amorphous Ga2O3, Ga atom (bonded to 4 O; 3.07 Å from the defect) at an O vacancy (charge 0; the missing O was bonded to 3 Ga; nearest metals Ga at 1.7 Å, Ga at 1.7 Å, Ga at 2.1 Å, Ga at 3.1 Å and Ga at 3.2 Å); LAK on r2SCAN geometries (remark: such values missed their lab check; a learned potential made the glass; the sign means little, as η is near 1); ⁷¹Ga NMR quadrupolar coupling parameter C_Q: 20.9 MHz
a-InGaO (In:Ga = 1:2), Ga atom (bonded to 5 O; to 4 O without the defect; 2.47 Å from the defect) at interstitial H (charge -1; as a hydroxyl; nearest metals Ga at 2.5 Å, In at 2.7 Å, Ga at 3.1 Å, In at 3.2 Å and Ga at 3.2 Å); LAK on r2SCAN geometries (remark: such values missed their lab check; a learned potential made the glass; the structure isn't a minimum in HSE06; metals trap two of the electrons, and in HSE06 such forms are almost never as stable as charge +1; includes a lasting rearrangement of the glass); ⁷¹Ga NMR quadrupolar coupling parameter C_Q: 13.8 MHz
amorphous multicomponent oxide with In, Ga and Zn cations in a mole ratio of 1:4:1, Ga atom (neighbours O at 1.82, 1.82, 1.89 and 1.93 Å; nearest metal Ga at 2.99 Å; 2.37 Å from the defect) at interstitial H (charge +1; as a hydroxyl; nearest metals Ga at 2.3 Å, Ga at 2.4 Å, Ga at 2.7 Å, Ga at 3.0 Å and Ga at 3.0 Å); LAK on r2SCAN geometries (remark: such values missed their lab check; a learned potential made the glass); ⁷¹Ga NMR quadrupolar coupling parameter C_Q: -19.4 MHz; electric-field-gradient (EFG) asymmetry η: 0.51
a-GaZnO (Ga:Zn = 2:1), Ga atom (bonded to 4 O; 3.26 Å from the defect) at interstitial H (charge -1; as H on metal; nearest metals Ga at 1.6 Å, Zn at 1.8 Å, Ga at 2.9 Å, Ga at 3.2 Å and Zn at 3.2 Å); HSE06 on r2SCAN geometries (remark: such values missed their lab check; a learned potential made the glass; usually not the lowest form at this charge); ⁷¹Ga NMR quadrupolar coupling parameter C_Q: 10.2 MHz